| Compound | Symmetry | Theory | Remark | Site magnetic moment (max.) [μB] | Magnetization [T] | Spin polarization ratio at the Fermi energy (absolute value) [%] | Energy advantage of parallel spin alignment over the best alternative arrangement [meV per magnetic atom] |
|---|---|---|---|---|---|---|---|
| U$_2$SnN$_2$ | No. 139 | r2SCAN | the magnetic order is undecided | 1.36 | 0.36 | 78 | 1 |